Simulation summary

Compound  Space group  Functional  Result
WMn2P12  C2/c  r2SCAN meta-GGA  volume 14 Å³ per atom
Pd5Au7  Imm2  r2SCAN meta-GGA  volume 16 Å³ per atom
monoclinic V4Nb6TiO14  C2/c  r²SCAN+U  energy of formation -2.5 eV per atom
V3Zn2N  P4132  r2SCAN meta-GGA  net moment 0.0 μB per atom